Simulation summary

## MoAg$_6$ (Fm$\bar{3}$m, No. 225), uniaxially strained by -1.5% along [111], zero transverse strain
PBE results
density of states within about 0.2 eV of the Fermi energy: 0.470 states/eV per atom
spin polarization near the Fermi level: -5.15 %
maximum local spin moment: 3.038 μB

## SiC (I$\bar{4}$m2, No. 119), +2% (001) biaxial strain
PBEsol results
density of states within about 0.2 eV of the Fermi energy: 0.250 states/eV per atom
average in-plane stress (tensile positive): 3.517 GPa

## CuNiSe$_2$ (P3m1, No. 156)
PBEsol results
density of states within about 0.2 eV of the Fermi energy: 0.982 states/eV per atom
Fermi-surface average of v$_F$: 3.685 10⁵ m/s

## SbNiSe$_3$ (C2/m, No. 12), at p = 4.5 GPa
LDA results
density of states within about 0.2 eV of the Fermi energy: 0.584 states/eV per atom

## CdNi3O4 (Pm-3m), -0.5% uniaxial strain along [111]
PBE results
density of states within about 0.2 eV of the Fermi energy: 0.223 states/eV per atom

## Ru3Ir (Pmm2)
WC results
density of states within about 0.2 eV of the Fermi energy: 0.818 states/eV per atom
Fermi-surface average of v$_F$: 5.767 10⁵ m/s

## TiCoSi (P$\bar{6}$2m, No. 189)
PBE results
density of states within about 0.2 eV of the Fermi energy: 0.714 states/eV per atom

## Ni$_2$Si (P6$_3$/mmc, No. 194), using the Ni$_2$Ge cell parameters
LDA results
density of states within about 0.2 eV of the Fermi energy: 0.577 states/eV per atom
maximum local spin moment: 0.000 μB

## Ni$_2$Al$_5$ (R$\bar{3}$m, No. 166), +0.8% (0001) biaxial strain
PBE results
density of states within about 0.2 eV of the Fermi energy: 0.380 states/eV per atom

## Mn$_2$Zn$_2$N (Cmmm, No. 65)
LDA results
remark: not the ground state
density of states within about 0.2 eV of the Fermi energy: 0.873 states/eV per atom
spin polarization near the Fermi level: -37.82 %
maximum local spin moment: 1.294 μB

## B2 NiAl (Pm-3m), at 1.5 GPa
WC results
density of states within about 0.2 eV of the Fermi energy: 0.411 states/eV per atom
Fermi-surface average of v$_F$: 7.024 10⁵ m/s

## RhCuAl (P3m1), at 9 GPa
AM05 results
density of states within about 0.2 eV of the Fermi energy: 0.440 states/eV per atom
Fermi-surface average of v$_F$: 5.642 10⁵ m/s

## Sn$_3$Si$_2$Ge$_5$ (R3m, No. 160), uniaxial [0001] strain of +0.8%
PBE results
density of states within about 0.2 eV of the Fermi energy: 0.072 states/eV per atom
energy difference ΔE with respect to the unstrained lattice: 0.508 meV atom⁻¹
uniaxial stress σ (positive in tension): 0.800 GPa

## PbIrPAs (P3m1, No. 156), -1% (0001) biaxial strain
LDA results
density of states within about 0.2 eV of the Fermi energy: 0.414 states/eV per atom
Fermi-surface average of v$_F$: 6.702 10⁵ m/s

## In$_2$GaNAs$_2$ (Imm2, No. 44)
PBE results
density of states within about 0.2 eV of the Fermi energy: 0.106 states/eV per atom

## Ag$_3$Cu$_3$Pb$_2$ (Pmm2, No. 25), using the Ag$_3$Cu$_3$Sn$_2$ cell parameters
RPBE results
density of states within about 0.2 eV of the Fermi energy: 0.246 states/eV per atom

## L12 FePt$_3$
rSCAN results
remark: not the ground state
density of states within about 0.2 eV of the Fermi energy: 0.757 states/eV per atom
Fermi-surface average of v$_F$: 4.017 10⁵ m/s
spin polarization near the Fermi level: -24.38 %
maximum local spin moment: 3.506 μB
measured: ordered moment = 3.3 μB (for Fe)

## WMo (Imma), -1.2% uniaxial strain along [010]
PBEsol results
density of states within about 0.2 eV of the Fermi energy: 0.523 states/eV per atom
energy difference ΔE with respect to the unstrained lattice: 2.686 meV atom⁻¹
uniaxial stress σ (positive in tension): -4.447 GPa

## ZrWC$_2$ (R$\bar{3}$m, No. 166)
LDA results
density of states within about 0.2 eV of the Fermi energy: 0.290 states/eV per atom
Fermi-surface average of v$_F$: 5.855 10⁵ m/s

## LaRe3Si2 (P6/mmm)
rSCAN results
remark: doubtful: the k-mesh, or the interpolation on it, may be too coarse
density of states within about 0.2 eV of the Fermi energy: 0.746 states/eV per atom

## Ga$_2$PAs (R$\bar{3}$m, No. 166), using the Al$_2$PAs cell parameters
PBEsol results
density of states within about 0.2 eV of the Fermi energy: 0.449 states/eV per atom
Fermi-surface average of v$_F$: 8.464 10⁵ m/s
free-carrier plasma energy averaged over all directions: 8.046 eV
free-carrier plasma energy in the ab plane: 8.025 eV
Drude plasma energy ħω_p along the c axis: 8.086 eV
(ρλ)_avg over directions: 8.101 10⁻¹⁶ Ω m²

## RuCoMnNi (Pmmm, No. 47), using the RuCoPdNi cell parameters
PBE results
remark: doubtful
density of states within about 0.2 eV of the Fermi energy: 1.615 states/eV per atom

## MgSiSb$_2$ (R3m, No. 160)
LDA results
density of states within about 0.2 eV of the Fermi energy: 0.355 states/eV per atom
Fermi-surface average of v$_F$: 3.747 10⁵ m/s

## BiTaSe$_4$, ultrathin sheet
optB88-vdW results
density of states within about 0.2 eV of the Fermi energy: 0.294 states/eV per atom